Computed values

Compound & Symmetry & System & Theory & Remark & Result \\
\hline
WC & P6$_3$mc & -1% biaxial strain in the (0001) plane & AM05 & - & DOS within ~0.2 eV of E$_F$ 0.429 states/eV per atom \\
CaMnFeP$_2$ & I$\bar{4}$m2 & - & GGA-PBEsol & - & DOS within ~0.2 eV of E$_F$ 0.841 states/eV per atom; spin polarization near the Fermi level -27.09 % \\
NbMoSe3Te & P3m1 & +2% biaxial strain in the (0001) plane, other dimensions held & optB88-vdW & - & DOS within ~0.2 eV of E$_F$ 0.562 states/eV per atom; energy difference ΔE with respect to the unstrained lattice 9.831 meV per atom; average in-plane stress (tensile positive) 3.388 GPa \\
Co3Pt2Ni3 & P4mm & - & DFT-LDA & doubtful & DOS within ~0.2 eV of E$_F$ 1.144 states/eV per atom; spin polarization near the Fermi level -52.12 % \\
Ag & - & - & r²SCAN & - & DOS within ~0.2 eV of E$_F$ 0.249 states/eV per atom; average band velocity magnitude at E$_F$ 15.01 10⁵ m/s \\
FeGe2SeTe2 & P3m1 & - & r²SCAN & not the ground state & DOS within ~0.2 eV of E$_F$ 0.703 states/eV per atom; spin polarization near the Fermi level -76.69 %; largest local magnetic moment (spin contribution) 3.295 Bohr magnetons \\
Ti3Ru2Al3 & Pmm2 & - & GGA-PBEsol & - & DOS within ~0.2 eV of E$_F$ 0.840 states/eV per atom; spin polarization near the Fermi level -2.12 % \\
MnFeGaAs & P2$_1$ & +2.25% biaxial strain in the (010) plane, other dimensions held & r²SCAN & - & DOS within ~0.2 eV of E$_F$ 0.549 states/eV per atom; spin polarization near the Fermi level -14.41 %; largest local magnetic moment (spin contribution) 2.731 Bohr magnetons \\
SnSi$_4$C$_3$Ge$_2$ & P3m1 & at 10 GPa & RPBE & - & DOS within ~0.2 eV of E$_F$ 0.163 states/eV per atom \\
Sn$_2$SSe$_2$Te & P3m1 & - & PBE+D3(BJ) & - & DOS within ~0.2 eV of E$_F$ 0.458 states/eV per atom \\
AgCu2Sn & P4/mmm & - & GGA-PBE & - & DOS within ~0.2 eV of E$_F$ 0.306 states/eV per atom; average band velocity magnitude at E$_F$ 10.81 10⁵ m/s; arithmetic mean of the Voigt and Reuss shear moduli 23.24 GPa; E$_{VRH}$ 64.54 GPa; Poisson's ratio (Hill) 0.389; v$_L$ (polycrystal) 3.759 km s⁻¹ \\
Co3Cu2 & P-3m1 & - & DFT-LDA & - & DOS within ~0.2 eV of E$_F$ 0.692 states/eV per atom; spin polarization near the Fermi level -49.88 %; largest local magnetic moment (spin contribution) 1.624 Bohr magnetons \\
InAl$_3$N$_3$As & P3m1 & +1% biaxial strain in the (0001) plane & GGA-PBEsol & - & DOS within ~0.2 eV of E$_F$ 0.114 states/eV per atom; energy difference ΔE with respect to the unstrained lattice 1.746 meV per atom; average in-plane stress (tensile positive) 2.060 GPa \\
MoReS$_4$ & P$\bar{6}$m2 & - & r²SCAN & - & DOS within ~0.2 eV of E$_F$ 0.398 states/eV per atom; spin polarization near the Fermi level 60.84 %; largest local magnetic moment (spin contribution) 0.756 Bohr magnetons \\
Nb$_3$Ge & Pm$\bar{3}$m & - & GGA-PBEsol & - & DOS within ~0.2 eV of E$_F$ 0.920 states/eV per atom \\
Ti2MoN3 & I4/mmm & - & GGA-PBEsol & - & DOS within ~0.2 eV of E$_F$ 0.524 states/eV per atom \\